Simulation summary

Within DFT (LDA), C₆HfNb₇Si₂ (P3m1) (remark: doubtful: it includes the strain energy of another functional's geometry) is found to have a formation energy of -0.7 eV/atom.
Within DFT (r2SCAN), GaRuScZr (P4mm) is found to have a lattice constant a of 3.274 Å and a lattice constant c of 6.630 Å.
Cd2Zn4STeSe4 (Cm) was studied in hybrid DFT (HSE06), where its calculated band gap equals 1.6 eV.
Within hybrid DFT (HSE06), the (100) surface of MnPt7Si2 (I4/mmm) (7.9 Å film) (remark: not the ground state) is found to have a density of states within about 0.2 eV of the Fermi level of 0.391 states/eV per atom, a spin polarisation near the Fermi level of -8.81 % and a largest spin moment on one atom of 4.528 μB.
Within DFT (PBEsol), Co₈W (I4/mmm) is found to have a magnetic moment of 1.0 μB/atom.
Within hybrid DFT (HSE06), Zr replacing vanadium in O₅SiV₂ (I4₁/amd) (1 in 8) is found to have a calculated widest gap near the Fermi level of 0.714 eV, a calculated gap between filled and empty levels of 0.714 eV, a net spin moment of the cell of 15 μB and a largest spin moment on one atom of 2.003 μB.
Mg₅Rh₆V (Cmmm) was studied in DFT (r2SCAN), where its formation energy equals -0.5 eV/atom.
C₆GaGe₁₇Sn₁₂ (Cm) was studied in r2SCAN-L, where its density of states within about 0.4 eV of the Fermi level equals 0.097 states/eV per atom.